| compound | symmetry | functional | DOS within ~0.4 eV of EF [states/eV per atom] |
|---|---|---|---|
| RuPtNi2Si8 | #2 | HSE06 hybrid DFT | 0.185 |